Calculated properties

## Ga4Se3S [Cm], Cm order with 50% unlike pairs
r2SCAN+D3(BJ) results
E − E(Cm order, 39% unlike pairs): -1.630 meV per atom